Simulation summary

HSE06 hybrid DFT gives Se on O's site in rutile SnO2 in P42/mnm (neutral, Se relaxed off the site) an on-site force constant of Se (softest direction) of 7.2 eV/Å², an on-site force constant of Se (intermediate direction) of 17.8 eV/Å² and an on-site force constant of Se (stiffest direction) of 33.1 eV/Å².